amorphous InGaZnO4, reaction Zn-O + HCl → Zn-Cl + H-O of one molecule with one Zn-O bond, at one 1.98 Å bond picked as typical, with the attacked Zn bonded to 4 O, and the leaving O to 3 Zn and 1 In at angles of 86°, 109° and 114° to the bond by PBE0-D3(BJ) on r2SCAN+rVV10 geometries (remark: a learned potential made the glass) -> calculated E$_{g}$ (Γ point, unreacted cell without the molecule) 3.24 eV
amorphous Hf2Si2O5N2, reaction Hf-O + HBr → Hf-Br + H-O of one molecule with one Hf-O bond, at one 2.01 Å bond picked for a low transition state, with the attacked Hf bonded to 5 O and 1 N, and the leaving O to 1 Si and 2 Hf at angles of 94° and 162° to the bond by r2SCAN+rVV10 (remark: a learned potential made the glass) -> calculated E$_{g}$ (Γ point, unreacted cell without the molecule) 3.65 eV
amorphous As2Se3, reaction As-As + H2 → As-H + H-As of one molecule with one As-As bond, at one 2.51 Å bond picked for a low transition state and as typical, with the attacked As bonded to 1 Se and 2 As, and the leaving As to 2 Se and 1 As at angles of 89° and 107° to the bond by PBE0-D3(BJ) on r2SCAN+rVV10 geometries (remark: a learned potential made the glass) -> calculated E$_{g}$ (Γ point, unreacted cell without the molecule) 2.72 eV, calculated band gap E$_{g}$ of the simulation cell (Γ point, pre-reactive complex) 2.72 eV, calculated zone-centre energy gap of the cell at the reaction's saddle point 2.12 eV, calculated Γ-point band gap of the product supercell 2.71 eV
amorphous HfSiO$_{4}$ network, reaction Hf-O + HBr → Hf-Br + H-O of one molecule with one Hf-O bond, site selected for a low-lying product state, Hf–O distance 1.95 Å, first shell of 6 O for the attacked Hf and 2 Hf for the leaving O, Hf–O–Hf = 107° by r2SCAN+rVV10 (remark: a learned potential made the glass; the molecule splits at another bond first; the attacked bond doesn't fully break) -> calculated Γ-point band gap of the product supercell 4.16 eV